Computed values

Calculations on Ba3Zn3In2 in Cmcm, No. 63 with r²SCAN yield a field gradient Vzz (In) of -2.25 ×10²¹ V/m², a field gradient's asymmetry (In) of 0.28, a quadrupole coupling size (In) of 42.0 MHz and a highest NQR line (In) of 6.96 MHz.